monoclinic Tl2ZnSe2S2 in C2 by vdW-DF-cx => total magnetic moment per atom 0.00 μB per atom